{"compound": "reaction Ru(CH3)Cp(CO)2* → Ru(CH3)Cp(CO)* + CO* on Ru(0001) precovered with 7.5 CO per nm²", "system": "1.59 nm² cell", "method": "rev-vdW-DF2", "length of the breaking Ru-C bond in the transition state [Å]": 2.59, "ν‡ (magnitude of the imaginary frequency, fixed slab) [cm^-1]": 85, "q_Bader(ads) at the TS [e]": -0.24, "zero-point energy correction to the forward activation energy [eV]": -0.02}
{"compound": "the reaction Ru(CH3CH(CH2)CH3)Cl3* + H* → RuCl3* + CH3CH(CH3)CH3* on Al/Ru-terminated RuAl(110)", "method": "rev-vdW-DF2", "length of the breaking Ru-C bond in the transition state [Å]": 2.25, "length of the forming C-H bond in the transition state [Å]": 1.52, "ν‡ (magnitude of the imaginary frequency, fixed slab) [cm^-1]": 567, "q_Bader(ads) at the TS [e]": -1.25, "zero-point energy correction to the forward activation energy [eV]": 0.03}